Simulation summary

SrSi2 (strontium disilicide) in No. 213 by GGA-PBEsol -> G_Hill 31.88 GPa, isotropic Young's modulus in the Voigt–Reuss–Hill (VRH) scheme 81.87 GPa, energy per atom referenced to the P4332 structure 0.00 meV per atom, polycrystalline Poisson's ratio ν (Hill average) 0.284, polycrystalline longitudinal elastic wave velocity vl 5.504 km/s, shear sound speed (polycrystalline) 3.022 km/s